| Formula | System | Method | Remark | Result |
|---|---|---|---|---|
| otherwise hydrogen-terminated Si(111) surface | band of the umbrella of SiH3 bonded to Si (one mode per cell) at the reacting site after the step SiH4(g) → SiH3* + H* (at two neighbouring top atoms (bare Si and bare Si)), A_cell = 1.2 nm² | rev-vdW-DF2 | not checked against measurements; the product may have lower forms | IR intensity per cell with the field normal to the surface 110 km/mol |
| hydrogen-terminated germanium (100)-(2×1) with one hydrogen atom at each end of every dimer | band of the C-H stretch of CH3 bonded to N (the higher in wavenumber of 2 such; 2 modes per cell) at the reacting site after the step Ge-H* + SiMe3(NMe2) → Ge-NMe2* + SiHMe3, A_cell = 1.3 nm² | r2SCAN+rVV10 | not checked against measurements; this method's intensities are noisy on Si and Ge, and weak ones by twofold or more; the product may have lower forms | IR intensity per cell with the field normal to the surface 28 km/mol |
| amorphous SiO2 with 4.1 OH/nm² | band of the O-H stretch of hydrogen-bonded OH bonded to Si (the lower in wavenumber of 2 such; one mode per cell) at the reacting site before the step O-H* + O-SiCl3* → (O)2SiCl2* + HCl (earlier: SiCl4 binds at O-H and loses Cl as HCl), A_cell = 1.5 nm² | PBEsol | not checked against measurements; one small patch, and a learned potential made the glass; rough, from few k-points | IR intensity per cell summed over both in-plane directions 2100 km/mol |
| hydroxylated (-111) surface of monoclinic HfO2 with 2.3 terminal OH/nm² and 2.3 bridging OH/nm² | band of the rock of CH3 bonded to Si (mixed with the antisymmetric Si-C stretch of CH3 bonded to Si; the 3rd highest in wavenumber of 3 such; 3 modes per cell) at the reacting site after the step O-H* + SiMe3(NMe2) → O-SiMe3* + HNMe2, A_cell = 1.3 nm² | rev-vdW-DF2 | not checked against measurements; the product may have lower forms | IR intensity per cell with the field normal to the surface 0.4 km/mol |
| AlN(10-10), with one NH2 on each top Al and one H on each top N | band of the rock of CH3 bonded to C (mixed with the C-C stretch of CH3 bonded to C; N-C stretch of CH2 bonded to C and N; the 2nd highest in wavenumber of 3 such; 3 modes per cell) at the reacting site after the step N-H* + Hf(NEtMe)4 → N-Hf(NEtMe)3* + HNEtMe, 0.9 nm² cell | rev-vdW-DF2 | not checked against measurements; the product may have lower forms | IR intensity per cell with the field normal to the surface 0.4 km/mol |
| β-Si3N4(0001) with 6.0 NH2 and 6.0 NH per nm² | band of the N-H stretch of weakly hydrogen-bonded NH2 bonded to Hf and Si (the higher in wavenumber of 2 such; one mode per cell) at the reacting site after the step N-HfCl3* + NH3 → N-HfCl2(NH2)* + HCl (earlier: HfCl4 binds at N-H and loses Cl as HCl), 1.5 nm² cell | PBEsol | not checked against measurements; the product may have lower forms | IR intensity per cell with the field normal to the surface 17 km/mol |
| clean Si0.25Ge0.75(001)-2×1 | band of the rock of SiH3 bonded to Si (mixed with the motion of the slab's own bonds; 2 modes per cell) at the reacting site after the step SiH4(g) → SiH3* + H* (at the two atoms of one dimer (bare Si and bare Si)), A_cell = 2.5 nm² | PBEsol | not checked against measurements; the product may have lower forms; rough, from few k-points | IR intensity per cell summed over both in-plane directions 62 km/mol |
| hydroxylated bixbyite In2O3(111), with 3.4 bridging OH per nm² | band of the bend of OH bonded to three In (the higher in wavenumber of 2 such; one mode per cell) at the reacting site before the step O-H* + MoO2Cl2 → O-MoO2Cl* + HCl, 1.8 nm² cell | r2SCAN+rVV10 | not checked against measurements | IR intensity per cell with the field normal to the surface 0.7 km/mol |
| hydroxylated α-Al2O3(0001), with 15.3 bridging OH per nm² | band of the symmetric Si-Cl stretch of Cl bonded to Si (mixed with the motion of the slab's own bonds; skeletal bend at Si bonded to three Cl and O; one mode per cell) at the reacting site after the step O-H* + SiCl4 → O-SiCl3* + HCl, 1.4 nm² cell | PBEsol | not checked against measurements; the product may have lower forms; less sure, as it couples to atoms that were held; rough, from few k-points | IR intensity per cell summed over both in-plane directions 13 km/mol |
| bare Ru(0001) | band of the rock of CH3 bonded to Si (mixed with the rock of CH3 bonded to Ru and Si; one mode per cell) at the reacting site before the step Cl* + SiMe3* → SiMe3Cl (earlier: SiMe3Cl dissociates at its bond to Cl), 1.0 nm² cell | r2SCAN+rVV10 | not checked against measurements | IR intensity per cell with the field normal to the surface 0.6 km/mol |
| clean GaN(10-10) | band of the N-H stretch of NH bonded to three Ga (one mode per cell) at the reacting site after the step H2O(g) → OH* + H* (at two bonded surface atoms (bare Ga and bare N)), A_cell = 1.3 nm² | PBEsol | not checked against measurements; the product may have lower forms | IR intensity per cell with the field normal to the surface 6.0 km/mol |
| bare W(110) | band of the up-and-down vibration of H bonded to three W (mixed with the in-plane vibration of H bonded to three W; 2 modes per cell) at the reacting site after the step H2 → H* + H* (H2 dissociates at a bond to H), 1.1 nm² cell | rev-vdW-DF2 | not checked against measurements; the product may have lower forms | IR intensity per cell with the field normal to the surface 0.0 km/mol |